{"formula": "C4H5ClN2O4", "sg": "P2_1/c", "xc": "HSE06", "theoretical minimum direct energy gap [eV]": 4.74, "theoretical band gap including spin-orbit coupling [eV]": 4.69}